Computed values

high quartz (silica), -1.2% [0001] uniaxial strain
functional: M05-2X
calculated VBM–CBM gap: 10.7 eV
measured: unstrained SiO2 (quartz, P3121): band gap = 9.0 eV (approximate)

monoclinic K3MgZn2As3O12 in C2
functional: PBEsol
calculated VBM–CBM gap: 3.3 eV

tetragonal Fe2NiB in I-4, +3% [100] uniaxial strain
functional: PBEsol
calculated VBM–CBM gap: 0.0 eV

tetragonal WPd2NiGe2 in P-4m2
functional: rMS-RPBEl
calculated VBM–CBM gap: 0.0 eV

MgLu2B6 in P6/mmm, P6/mmm order with 33% unlike pairs
functional: PBEsol
calculated VBM–CBM gap: 0.0 eV

RuTi3Al4 in P4/mmm, on the lattice of RuCu3Al4
functional: HSE06
calculated VBM–CBM gap: 0.0 eV

monoclinic CrBi4Te7 in C2/m, +1.6% equibiaxial strain in (010)
functional: MS-B86bl
calculated VBM–CBM gap: 0.0 eV

cubic germane in I-43m
functional: r²SCAN+D3(BJ)
calculated VBM–CBM gap: 6.9 eV

orthorhombic Nb3Mo2Ru in Cmmm
functional: HSE06
calculated VBM–CBM gap: 0.0 eV

ZrPt3 in Pm-3m, on the lattice of LaPt3
functional: rSCAN
calculated VBM–CBM gap: 0.0 eV

orthorhombic Ru3Pt in Imm2
functional: HSE03
calculated VBM–CBM gap: 0.0 eV

hexagonal InB2P3 in P6_3/m
functional: HSE06
calculated VBM–CBM gap: 0.0 eV

tetragonal Na4SnPb3Br12 in I4/m
functional: HSE06
calculated VBM–CBM gap: 2.3 eV

monoclinic Ti2ZrMoS8 in P2/m, -1.5% [100] uniaxial strain
functional: rVV10
calculated VBM–CBM gap: 0.0 eV

monoclinic Co3Ag4Cu in P2/m, +1% equibiaxial strain in (001)
functional: PBEsol
calculated VBM–CBM gap: 0.0 eV

tetragonal Ti2Mn2Co2AlGe in P-4m2
functional: PBEsol
calculated VBM–CBM gap: 0.0 eV

L21 Ni2CuSn, +1.5% [110]/[001] shear strain
functional: HSE06
calculated VBM–CBM gap: 0.0 eV

triclinic ZnScAlSeTe3 in P1
functional: HSE06
calculated VBM–CBM gap: 1.6 eV

Ag2HgSiS3Te in Cm, -1% biaxial strain in the (010) plane
functional: HSE06
calculated VBM–CBM gap: 1.2 eV

tetragonal BaMn2Ge2 in I4/mmm, (001)-layered antiferromagnetic order
functional: r²SCAN
remark: doubtful: it relaxed to a cell whose proportions differ from the given one's by over 8%
calculated VBM–CBM gap: 0.0 eV

trigonal SrPbMgH6 in P3m1
functional: PBEsol
calculated VBM–CBM gap: 1.0 eV

triclinic NaAgI6 in P-1, -0.75% equibiaxial strain in (001)
functional: AM05
remark: doubtful: it relaxed to a cell whose proportions differ from the given one's by over 8%
calculated VBM–CBM gap: 0.3 eV

RuSn2 in I4/mcm
functional: r²SCAN-L
calculated VBM–CBM gap: 0.0 eV

TaMnAu6 in C2/m
functional: PBEsol
calculated VBM–CBM gap: 0.0 eV

zincblende magnesium sulfide
functional: GW (G₀W₀@PBE)
calculated VBM–CBM gap: 5.1 eV

hexagonal FeCo4Pt in P6/mmm, +1.5% [0001]/[11-20] shear strain
functional: HISS
calculated VBM–CBM gap: 0.0 eV

hexagonal Mo3GaC2 in P6_3/mmc, keeping the Nb3GaC2 lattice
functional: LDA
calculated VBM–CBM gap: 0.0 eV

trigonal InAl5SbAs5 in P3m1
functional: PBE0
calculated VBM–CBM gap: 1.9 eV

tetragonal MgHfPtZn in P-42m
functional: HSE12s
calculated VBM–CBM gap: 0.0 eV

rhombohedral In5N4P in R3m
functional: HSE06
calculated VBM–CBM gap: 0.0 eV

Rb2Al2Se3S in P1, at 1 GPa
functional: DD-RSH-CAM
calculated VBM–CBM gap: 4.8 eV

monoclinic arsenic dioxide in C2/m
functional: HSE06+D3
calculated VBM–CBM gap: 3.8 eV